First-principles data

formula, space group, system, theory, result
Ca3PbF8, Pm-3m, +0.8% biaxial strain in the (001) plane, PBEsol, lowest optical phonon at the zone centre (negative if imaginary) 90.68 cm⁻¹; mean electronic relative permittivity 2.602; long-wavelength refractive index (mean over directions) 1.613; birefringence (extraordinary less ordinary index) -0.006
AlCuBa2, "R3m, No. 160", -, PET-OMat-S (machine-learned potential), lowest optical phonon at the zone centre (negative if imaginary) 31.86 cm⁻¹
Au4TiMg, "Cmmm, No. 65", -, PET-OMAD-S (machine-learned potential), lowest optical phonon at the zone centre (negative if imaginary) 23.56 cm⁻¹
AuBa2O2Cl, "R-3m, No. 166", +2% equibiaxial strain in (11-20), PBEsol, lowest optical phonon at the zone centre (negative if imaginary) 38.47 cm⁻¹; mean electronic relative permittivity 3.752; long-wavelength refractive index (mean over directions) 1.937